With RPBE//r²SCAN+rVV10, we obtain for the etch step (*Ge)2Si(OH)2 + H2O(g) + H2O(g) → (*Ge)Si(OH)3 + *GeH + H2O(g) (H2O breaking the Si-Ge back bond, with a second H2O as the proton's relay; once the site has reacted with 1 H2O) on Si0.5Ge0.5(100)-(2×1), with one H on each dimer atom (at the Si that starts bonded to O at 1.64, O at 1.65, Ge at 2.38 and Ge at 2.39 Å, whose 2.38 Å bond breaks, 1.22 nm² cell) (remark: not checked against measurements; one random arrangement of the alloy) a co-adsorption energy of both molecules before reaction (negative if bound) of -0.47 eV, a reaction energy (from the separated reactants to the separated products) of -0.24 eV, a reaction energy (from the separated reactants to the adsorbed products, before desorption) of -0.19 eV and a desorption energy of the gaseous product of -0.05 eV. Calculations on the etch step (*Si)3SiH + HF(g) + HF(g) → (*Si)3SiF + HF(g) + H2(g) (HF replacing H, with a second HF as the proton's relay) on H-terminated Si(111) with one H per top-layer Si atom (1.15 nm² cell) with ωB97M-V//r²SCAN+rVV10 (remark: not checked against measurements) yield a co-adsorption energy of both molecules before reaction (negative if bound) of -0.44 eV, a reaction energy (from the separated reactants to the separated products) of -0.94 eV, a reaction energy (from the separated reactants to the adsorbed products, before desorption) of -1.25 eV and a desorption energy of both gaseous products of 0.32 eV. With rev-vdW-DF2//r²SCAN+rVV10, we obtain for the etch step (*N)2(*NH)SiCl + HF(g) + H2O(g) → (*N)2(*NH)SiF + HCl(g) + H2O(g) (HF replacing Cl, with H2O as the proton's relay) on NH$_{2}$/NH-terminated β-Si$_{3}$N$_{4}$(0001) (6.0 NH$_{2}$/nm², 6.0 NH/nm²) (1.50 nm² cell) (remark: not checked against measurements) a co-adsorption energy of both molecules before reaction (negative if bound) of -1.10 eV, a reaction energy (from the separated reactants to the separated products) of -0.47 eV, a reaction energy (from the separated reactants to the adsorbed products, before desorption) of -1.23 eV and a desorption energy of both gaseous products of 0.76 eV. Calculations on the reaction O-Hf(NEt2)3* + H2O + H2O → O-Hf(NEt2)2(OH)* + HNEt2 + H2O (co-reactant's ligand exchange; following O-H* + Hf(NEt2)4 → O-Hf(NEt2)3* + HNEt2; the grafted Hf is bonded to one O and one OH of the surface) on α-cristobalite SiO2(101) with 4.9 single silanols per nm² (1.63 nm² cell) with RPBE//r²SCAN+rVV10 (remark: not checked against measurements) yield a co-adsorption energy of both molecules before reaction (negative if bound) of -0.63 eV and a reaction energy (from the separated reactants to the separated products, at the best site found) of -1.46 eV. With HSE06-D3(BJ)//r²SCAN+rVV10 with a ωB97M-V cluster correction, we obtain for the etch step (*Ge)2(*GeH)GeH + HF(g) + H2O(g) → (*Ge)2(*GeH)GeF + H2(g) + H2O(g) (HF replacing H, with H2O as the proton's relay) on H/Ge(100)-(2×1) with H-Ge-Ge-H dimers (1.28 nm² cell) (remark: not checked against measurements) a co-adsorption energy of both molecules before reaction (negative if bound) of -0.73 eV, a reaction energy (from the separated reactants to the separated products) of -0.28 eV, a reaction energy (from the separated reactants to the adsorbed products, before desorption) of -0.77 eV and a desorption energy of both gaseous products of 0.49 eV.